First-principles data

* gas-phase reaction SiBr₂(OCH₃)₂ + CH₃OH → SiBr(OCH₃)₃ + HBr: ωB97X-D3(BJ) R_Si–Br (reacting bond in reactant 1) 2.20 Å, MBO of the reacting Si–Br bond in reactant 1 1.16, Hirshfeld charge of Si in the first reactant 0.43 e, separation between the H and O atoms of the second reactant's reacting bond 0.96 Å, MBO of the reacting H–O bond in reactant 2 0.98